compound & case & method & remark & activation barrier from the separately adsorbed reactants [eV] \\
\hline
conversion of Rh(acac)* and O* into Rh* and CH₃C(O)₂CHC(CH₃)O* on an Rh(100) slab & acac: acetylacetonate & optB88-vdW//rev-vdW-DF2 & the same calculation in rev-vdW-DF2 missed its lab check & 1.41 \\